Computed values

We ran DD-r2SCANH on AgCNTe in Pnnm and found that its strong optical absorption onset E_onset at 10 μm⁻¹ is 3.656 eV, its reflectance R at λ = 589 nm is 12.55 %, its real part of the complex refractive index at 589 nm is 2.098, its extinction coefficient κ (λ = 589 nm) is 0.000, its real part of the complex refractive index at 193 nm is 1.998 and its extinction coefficient κ (λ = 193 nm) is 1.391.
We ran HSE06+D3 on C10H15N3O8 in P1 and found that its calculated bandgap is 5.9 eV.
We ran r2SCAN on MnGa₄CuSe₈ in R3m (under biaxial strain of +3% in the (0001) plane) and found that its near-Fermi-level density of states (DOS, window half-width ≈ 0.4 eV) is 0.179 states/eV per atom, its spin polarisation near the Fermi level is 74.75 %, its maximum local spin moment is 4.114 μ_B, its strain energy is 16.61 meV atom⁻¹ and its average in-plane stress (tensile positive) is 3.946 GPa.
We ran LDA on ZnRhTe in F-43m and found that its near-Fermi-level density of states (DOS, window half-width ≈ 0.2 eV) is 0.486 states/eV per atom and its mean Fermi velocity ⟨vF⟩ is 6.085 10⁵ m/s.
When GaMo in Pnma is calculated with r2SCAN-L, the cell volume per atom is 15 Å³ per atom.
We ran PET-OMat-S (machine-learned potential) on Al₆In₂As₇Sb in P3m1 and found that its formation energy is -0.3 eV per atom.
When Rh₃Ti in Pm3̄m is calculated with HSE06 (remark: doubtful: the k-mesh, or the interpolation on it, may be too coarse), the near-Fermi-level density of states (DOS, window half-width ≈ 0.2 eV) is 0.556 states/eV per atom.
When P2-NaCoO2 in P63/mmc (+3% shear strain between [1-100] and [0001]) is calculated with PBEsol, the strain energy is 1.588 meV atom⁻¹ and the tangential stress is 1.806 GPa.
We ran PBEsol on Pt₆NiMn in I4/mmm and found that its near-Fermi-level density of states (DOS, window half-width ≈ 0.2 eV) is 1.214 states/eV per atom, its spin polarisation near the Fermi level is 19.07 % and its maximum local spin moment is 3.244 μ_B.
We ran EAM (force field) on Pt₂CoFe₃ in P2/m (under biaxial strain of -3.6% in the (010) plane) and found that its cell volume per atom is 12 Å³ per atom.
When Hf₃B₄ in Immm is calculated with v2-sregTM, the calculated bandgap is 0.0 eV.
We ran HSE06 on Hf2Ni2Au in P4/mbm (-3% biaxial strain in the (100) plane, other dimensions held) and found that its near-Fermi-level density of states (DOS, window half-width ≈ 0.2 eV) is 0.309 states/eV per atom, its strain energy is 39.02 meV atom⁻¹ and its average in-plane stress (tensile positive) is -14.12 GPa.
When TiHfSe₄ in C2 is calculated with HSE12s+SOC, the calculated bandgap is 0.5 eV.
We ran BEEF-vdW on CoCaS₂O₈ in C2/m (+1% [100] uniaxial strain, lateral dimensions fixed) and found that its maximum local spin moment is 2.666 μ_B.
When NiSi₂P₃ in Cm (ordered, space group Cm) is calculated with MACE-MPA-0 (machine-learned potential), the formation energy is -0.3 eV per atom.
When Sn₁₂Cr in Im3̄ is calculated with HSE06, the near-Fermi-level density of states (DOS, window half-width ≈ 0.4 eV) is 0.463 states/eV per atom, the spin polarisation near the Fermi level is 3.29 % and the maximum local spin moment is 4.305 μ_B.
When CaSrRb₂AsP in Pm (+3% [100] uniaxial strain) is calculated with r2SCAN, the conduction-band effective mass is 0.26 m0.
We ran PBEsol on MnK₂CsS₄ in I4̄2m (remark: doubtful) and found that its conduction-band effective mass is 1.51 m0.
We ran r2SCAN on ZnPd₂Fe in I4/mmm (udud magnetic order) and found that its total magnetic moment per atom is 0.0 μB/atom.
When ZnCdSi₂O₆ in P3m1 is calculated with OFR2 (remark: doubtful: the gap is so narrow that the bands may be inverted), the hole conductivity effective mass (directional harmonic mean) is 0.747 m0.
When RuGeO₄ in Cmmm is calculated with BEEF-vdW (remark: doubtful: the average over energy may be far from the value at the Fermi level itself, and can even change the other way), the near-Fermi-level density of states (DOS, window half-width ≈ 0.2 eV) is 0.587 states/eV per atom.
We ran r2SCAN on IrV₅ in Cmmm (pressure: 6 GPa) and found that its calculated bandgap is 0.0 eV.
When Al₅In₂As₄P₃ in R3m is calculated with HSE06, the calculated Eg (direct) is 1.807 eV.
When ZnHgSe₂ in Pmc2₁ is calculated with r2SCAN, the formation energy is -0.5 eV per atom.
We ran PBEsol on Ni₂Pt₃Mo₅ in Cm (pressure: 10 GPa) and found that its near-Fermi-level density of states (DOS, window half-width ≈ 0.2 eV) is 0.811 states/eV per atom.
We ran HSE06+D3 on C₃H₇PO₂ in P1̄ (pressure: 2 GPa) and found that its calculated bandgap is 5.4 eV.
We ran DSH on Mg₂PN₃ in Cmce and found that its calculated Eg (direct) is 5.183 eV.
We ran AM05 on Sn₄Ca₂Sr in Immm and found that its formation energy is -0.6 eV per atom.
We ran PET-MAD-S 1.6 (machine-learned potential) on GaBi₂S₄I in C2/m and found that its formation energy is -0.6 eV per atom.
We ran SevenNet-l3i5 (machine-learned potential) on Mg2Co2Sn in P4/mbm and found that its lowest zone-centre optic mode frequency (negative when imaginary) is 31.96 cm⁻¹.
When La2TaNbO8 in C2 (+1.6% biaxial strain in the (100) plane) is calculated with G0W0+BSE (remark: doubtful), the ground-state direct-exciton binding energy is 0.973 eV, the excitation energy of the lowest-lying bright excitonic state is 5.631 eV and the refractive index n at 589 nm with electron-hole interaction is 2.110.
When Co₄Ir₃Ru in C2/m (↑↑ spin arrangement) is calculated with SOGGA, the maximum local spin moment is 1.256 μ_B.